[r2SCAN] CuBe₂AlS₄ in I4̄, #82: bulk modulus B = 94 GPa
[r2SCAN] Zr₂NiPdSn₂ in P4̄m2, #115: bulk modulus B = 130 GPa
[LDA] PdCu₅Sb₃ in Pmmn, #59: bulk modulus B = 124 GPa
[r2SCAN+rVV10] Bi₄AuTe₃ in R3̄m, #166: bulk modulus B = 42 GPa
[r2SCAN+rVV10] KNbTe₂ in P2₁/m, #11: bulk modulus B = 45 GPa
[r2SCAN+U+rVV10] Ni₂VRe₂SbO₁₄ in P3, #143: bulk modulus B = 62 GPa
[r2SCAN+rVV10] CaMgAl2Te2S3 in P3m1: bulk modulus B = 35 GPa
[r2SCAN] V₇Mn₆Fe₂ in P4/mmm, #123: bulk modulus B = 99 GPa
[r2SCAN] Dy10TiSi9O34 in Cm: bulk modulus B = 148 GPa
[r2SCAN] TiRu₄Si₅ in P4/mmm, #123: bulk modulus B = 223 GPa
[r2SCAN+rVV10] Ba₅Ir₄As₄Br₂F₄ in I4/mmm, #139: bulk modulus B = 67 GPa
[r2SCAN] MnHfTe in P4/nmm: bulk modulus B = 38 GPa
[r2SCAN] Mn₄Rh₃Pd₂Cd₃ in P4/mmm, #123: bulk modulus B = 110 GPa
[r2SCAN+rVV10] Cd₂BeTe₃ in Cc, #9: bulk modulus B = 48 GPa
[r2SCAN+rVV10] PtSnI₆ in R3̄, #148: bulk modulus B = 26 GPa
[r2SCAN] Ca₃LaFe₈As₈ in P222, #16: bulk modulus B = 71 GPa